Calculations on an O atom (bonded to 1 In and 2 Ga at 1.81 to 2.39 Å) in a-InGaZnO$_{4}$ at a low density of 4.75 g/cm³ (defect-free, quenched sample 2) with r2SCAN with semicore states (remark: such values missed their lab check; a learned potential made the glass) yield a ¹⁷O C_Q of 5.45 MHz. With optB88-vdW//rev-vdW-DF2, we obtain for RuO(hexafluoroacetylacetonate) adsorbed on Ru(0001) (hfac: hexafluoroacetylacetonate) (remark: the same calculation in rev-vdW-DF2 missed its lab check) an E$_{f}$ [Ru(s)/H$_{2}$O(g)/CH$_{4}$(g)/HF(g)/H$_{2}$(g) references] of 8.34 eV. With r2SCAN+rVV10, we obtain for the etch step (*O)3Hf(OH) + HCl(g) → (*O)3HfCl + H2O(g) (HCl replacing OH; Hf in place of the reacting Si atom) on α-cristobalite SiO$_{2}$(101) surface with 4.9 single silanols/nm² (1.63 nm² cell) (remark: this method missed its lab check on barriers; a higher saddle may lie on the way; the saddle covers only a later part of the step) a barrier height above the first point on the reaction path of 0.62 eV, an E$_{TS}$ (relative to separated reactants) of -0.91 eV and an overall activation energy (maximum energy rise from any state to any later state, desorption included) of 1.16 eV. With DFT-r2SCAN, we obtain for a silicon vacancy close to the Si(001)/Si$_{3}$N$_{4}$ interface (5.5 Å into the Si from interface 2, at a site bonded to 4 Si) (remark: one site in one model; the same calculation in HSE06 missed its lab check) a U_eff = E(q+1) + E(q−1) − 2E(q) at q = -1 of 0.27 eV. With transition-state theory on rev-vdW-DF2//r2SCAN+rVV10 (no better than guessing on published processes), we obtain for the initial uptake of MoCl5 with no inhibitor on bare W(110) surface versus an amorphous Si$_{3}$N$_{4}$ surface with 4.3 NH$_{2}$ per nm² and 4.3 NH per nm² (precursor at 10 Pa) (remark: this method missed its lab check on sticking probabilities; first steps on ideal surfaces, not a film's selectivity; one patch of a glass that a learned potential made; the slab has a lower form; this approach missed its lab check on selectivity; uptake on Si3N4 may be too high; uptake on W(110) may be too high) a log10 of the uptake rate ratio of W(110) to Si$_{3}$N$_{4}$ at 250 °C of 0.0 and a log10 of the uptake rate ratio of W(110) to Si$_{3}$N$_{4}$ at 400 °C of 0.5. With ωB97M-V//ωB97X-D3(BJ), we obtain for gas-phase negative ion formation via e⁻ + C$_{2}$F$_{5}$Cl → CF$_{3}$CFCl + F⁻ (parent molecule: chloropentafluoroethane) (remark: not checked against measurements) a thermodynamic threshold (T = 0 K) of 1.65 eV. Calculations on a Zn atom (with a share of the trapped electrons; neighbours O at 1.94, 2.07 and 2.08 Å; nearest metal In at 2.78 Å; 2.22 Å from the defect) at an O vacancy holding one H (charge -1; as H on metal; the missing O was bonded to 2 In and 2 Zn; nearest metals In at 2.1 Å, Zn at 2.2 Å, Zn at 2.3 Å, In at 2.4 Å and In at 2.8 Å) in In-Ga-Zn oxide (amorphous, 4:2:3 metal atomic ratio) with DFT-r2SCAN (remark: not checked against measurements; a learned potential made the glass; it may ionize in a larger cell; metals trap two of the electrons, and in HSE06 such forms are almost never as stable as charge +1; without the cell's charged background, about 0.2 eV higher per unit of positive charge; with the core hole its sign may differ) yield an initial-state chemical shift of the Zn 1s binding energy from its mean in the defect-free film of 0.52 eV and an initial-state chemical shift of the Zn 1s XPS binding energy from the same atom's defect-free value of 0.22 eV. Calculations on the Si + Zr system (two neutral atoms in free space) (lowest electronic state found, classical scattering by the repulsive part of the potential, by centre-of-mass energy) with scalar-relativistic MP2 (remark: not checked against measurements) yield a momentum-transfer cross section at 100 eV of 3.86 Å², a momentum-transfer cross section at 300 eV of 2.27 Å², a momentum-transfer cross section at 1000 eV of 1.08 Å² and a momentum-transfer cross section at 3000 eV of 0.512 Å². Calculations on Pd adatom on free-standing graphene with a divacancy having 4 edge C atoms substituted by O with HSE06+rVV10 on r2SCAN+rVV10 geometries (remark: not checked against measurements) yield an activation energy for penetration of the sheet from the site where it lands of 2.52 eV. Calculations on Al on Hf's site next to Si on Hf's site in HfO2 (Pca21) (charge -3, C1 symmetry, local vibrational mode: the 2nd highest of 2) with DFT-r2SCAN (remark: may lie within the host's longitudinal optical band) yield a normalized kinetic energy distribution (KED) weight in the mode for a neighboring O atom 1.71 Å away from the defect's Si of 0.62, a fraction of the mode's kinetic energy localized on the defect's Si atom of 0.14, a normalized kinetic energy distribution (KED) weight in the mode for a neighboring O atom 1.97 Å away from the defect's Al of 0.05 and a fraction of the mode's kinetic energy localized on the defect's Al atom of 0.03. With HSE06 ΔSCF on r2SCAN+rVV10 geometries, we obtain for an Al atom (in C4H10Al; bonded to 2 C, and to 2 O of the surface) of the adsorbed product of the step O-H* + AlEt3 → O-AlEt2* + C2H6 on α-Al$_{2}$O$_{3}$ (0001) (hydroxylated, bridging OH: 15.3 nm⁻²) (coverage 0.73 per nm²) (remark: not checked against measurements; the product may have lower forms) a binding-energy shift of the Al 2p3/2 photoelectron peak relative to the Al site with 3 Al–C bonds in the gas-phase AlEt3 precursor of -1.90 eV. Calculations on the reaction GeH4(g) → GeH3* + H* (dissociative adsorption) at two neighbouring rebonded atoms at a step's foot (bare Si and bare Si) on clean Si(001)-(2×1) terraces separated by rebonded SB steps (4.73 nm² cell) with r2SCAN+rVV10 (remark: this method missed its lab check on barriers; other bonds change too; the steps were kept buckled, though a level form with spins is lower in some methods) yield an activation barrier from the adsorbed state of 0.22 eV.